DFT results

- amorphous-phase InGaZnO4, O atom (bonded to 1 In and 2 Zn at 1.88 to 2.00 Å), defect-free quenched configuration #7: HSE06 on r2SCAN geometries (remark: such values missed their lab check; a learned potential made the glass) ¹⁷O quadrupole coupling constant (C_Q) 5.18 MHz